Si [Fd-3m], B on Si's site at the perfect screw dislocation, Burgers vector 1/2⟨110⟩, line along ⟨110⟩, core structure: glide set, reconstructed with a double period, one defect per 15.4 Å of line | r2SCAN | B nearest-neighbour distance at the dislocation core (q = -1): 2.03 Å | Loewdin partial charge of the boron atom at the dislocation core, for overall defect charge -1: -0.76 e | distance from the dislocation core center to the most stable site, q = -1: 4.1 Å | excess Voronoi volume, in the undecorated dislocation core, of the lowest-energy site for defect charge -1: -3.7 %